Calculated properties

- Ta4TiVN6 (space group P-6): PBEsol electron-phonon resistivity at 300 K 20 μΩ·cm
- Ru2PtNi (space group Cmmm), +1.6% biaxial strain parallel to (100): r²SCAN electron-phonon resistivity at 300 K 16 μΩ·cm
- BaLaTe2 (space group R-3m): r²SCAN electron-phonon resistivity at 300 K 33 μΩ·cm
- Ti5VAu2 (space group P-4m2): r²SCAN electron-phonon resistivity at 300 K 38 μΩ·cm